According to r2SCAN, an O atom (bonded to 2 Ga; to 3 Ga without the defect; 1.83 Å from the defect) at interstitial H (charge +1; as a hydroxyl; nearest metals Ga at 2.4 Å, Ga at 2.5 Å, Ga at 2.7 Å, Ga at 3.1 Å and Ga at 3.4 Å) in amorphous Ga-Zn oxide (Ga:Zn = 5:1) (remark: such values missed their lab check; a learned potential made the glass; includes a lasting rearrangement of the glass; the sign means little, as η is near 1) has a ¹⁷O quadrupole coupling constant (C_Q) of -5.16 MHz and an asymmetry ηQ of the quadrupole coupling tensor of 0.91.
According to DD-PBE0 on HSE06 geometries, the Va_Al-Hf_Al complex in sapphire (aluminum(III) oxide) (charge +2, spin 2, about C1 symmetry, nucleus: O with 3 Al at 1.84 to 2.01 Å, 3.07 Å from the atom with the most spin) (remark: the ground state is unsure) has an isotropic part of the ¹⁷O hyperfine tensor of -13.8 MHz, an anisotropic ¹⁷O hyperfine coupling constant b (A∥ = a + 2b) of -29.6 MHz, an e²qQ/h for ¹⁷O of -12.3 MHz and a Voronoi atomic spin population ρ of 0.755 electrons.
At the rev-vdW-DF2 level, subsurface O interstitial at the Al-terminated NiAl(100) surface (1.5 O atoms/nm², lowest-energy site 2.15–4.3 Å below the surface) shows an O z-coordinate relative to the top atoms of the clean slab (positive towards vacuum) of -3.36 angstrom, a shortest O–Al distance of 1.75 angstrom, a shortest O–Ni distance of 1.98 angstrom and a Bader effective charge of O of -1.52 e.
At the HSE06 level, vanadium on the Si site adjacent to Cl on the C site in 4H-carborundum (4H polytype, charge 0, spin 1, on the quasi-cubic site of C and the quasi-cubic site of Si, about Cs symmetry, nucleus: Cl with 2 Si at 2.23 to 2.24 Å and 1 V at 2.35 Å, part of the defect, 2.35 Å from the atom with the most spin) shows an eQV_zz/h for ³⁵Cl of 20.6 MHz, an asymmetry of the EFG tensor of 0.55, a Voronoi atomic spin population ρ of 0.030 electrons, a s-orbital spin population in the atom's PAW sphere of -0.001 electrons, an atomic p spin population ρp (PAW sphere) of -0.011 electrons and a d-orbital spin population in the atom's PAW sphere of 0.012 electrons.